Computed values

gas-phase reaction between Al(CH₃)₃ and NH₂ yielding Al(CH₂)(CH₃)₂ and NH₃ by abstraction by transition-state theory with Eckart tunneling on ωB97M-V//ωB97X-D3(BJ) (remark: overstated, as the saddle lies below the reactants) => log10 of the rate constant in cm³ molecule⁻¹ s⁻¹ (100 °C, high-pressure limit) -10.0, log10 of the rate constant in cm³ molecule⁻¹ s⁻¹ (200 °C, high-pressure limit) -10.6, log10 of the rate constant in cm³ molecule⁻¹ s⁻¹ (300 °C, high-pressure limit) -11.0, log10 of the rate constant in cm³ molecule⁻¹ s⁻¹ (400 °C, high-pressure limit) -11.2
reaction ZrCpCl3* → ZrCl3* + (Cp)* on Si-terminated ZrSi2(021) (axes c < a < b) by RPBE//rev-vdW-DF2 (remark: this method puts whole depositions too far uphill) => reaction energy (each species adsorbed separately) 0.25 eV
Rh(100) with adsorbed SiHF₃ by RPBE//rev-vdW-DF2 (remark: the same calculation in rev-vdW-DF2 missed its lab check; some starts fell apart, so it may be short-lived) => adsorption energy (negative if bound) 0.13 eV, formation energy (against HF(g), SiH4(g) and H2(g)) -3.39 eV
otherwise clean Si(111)-2×2 with adatoms, band of the bend of SiH bonded to four Si (mixed with the bend of GeH bonded to three Si; 2 modes per cell) at the reacting site before the step H* + H* → H2(g) (at an adatom and the nearest rest atom (Si-H and Ge-H)), 1.5 nm² cell by rev-vdW-DF2 (remark: not checked against measurements) => infrared intensity (per cell, field normal to the surface) 0.0 km/mol